r2SCAN meta-GGA gives BeHgF4 [I41/a] (temperature: 300) a lattice thermal conductivity in its best direction at 300 K by the Boltzmann equation in r2SCAN of 2.71 W/(m K), a mean lattice thermal conductivity with one isotope of each element at 300 K by the Boltzmann equation in r2SCAN of 2.39 W/(m K), a mean width of the phonons, as a share of their frequency, in r2SCAN at 300 K of 3.9 %, a share of the heat-carrying phonons' scattering that is by four-phonon collisions at 300 K by the Boltzmann equation in r2SCAN of 11 % and a free path beyond which half of the heat is carried at 300 K by the Boltzmann equation in r2SCAN of 9.6 nm.

DFT (PBEsol) predicts that SrCuSbF [P4/nmm] has a phonon-limited resistivity at 300 K of 39.3 μΩ cm.

r2SCAN+rVV10 gives Sn3Sc2S7 [C2/m] a density of 3.69 g/cm³, an energy above competing phases of 70 meV/atom and a cohesive energy of 4.52 eV/atom.

r2SCAN meta-GGA gives SnRuY2 [Fm-3m] a magnetic moment of 0.00 μB per atom.

HSE06 hybrid DFT gives SnInSbO6 [P312] a calculated least direct gap of 3.21 eV, a density of 6.84 g/cm³ and an energy above competing phases of 51 meV/atom.

r2SCAN+rVV10 predicts that SnCoTiLi [F-43m] has a density-of-states mass of the electrons of 8.78 mₑ, an electron mass in the lightest direction of 3.81 mₑ, an electron mass in the heaviest direction of 3.81 mₑ, an electrons' distance to the next band at their edge of 0.29 eV, a density-of-states mass of the holes of 6.03 mₑ and a hole mass in the lightest direction of 1.43 mₑ.

r2SCAN+rVV10 predicts that rock-salt AgCl [Fm-3m] has a density of 5.72 g/cm³, an energy above competing phases of -63 meV/atom and a cohesive energy of 2.91 eV/atom. Measurements on it find a density of 5.56 g/cm³ (face centered cubic) and a cohesive energy of 545 kJ/mol (heats of formation).

DFT (PBEsol) predicts that Hf3SbTe3 [P63/m] has a lowest plasma frequency of any direction of 1.53 eV, a highest plasma frequency of any direction of 2.34 eV, a root-mean-square Fermi velocity of 2.71 10⁵ m/s, a resistivity times mean free path of 42.0 10⁻¹⁶ Ω m², a resistivity times mean free path, along the best axis of 24.9 10⁻¹⁶ Ω m² and a resistivity times mean free path, along the worst axis of 64.2 10⁻¹⁶ Ω m².